Computed values

HSE run on As1 C2 Ge1 Mo4 (P-6m2) finished: energy of formation = -0.07 eV/atom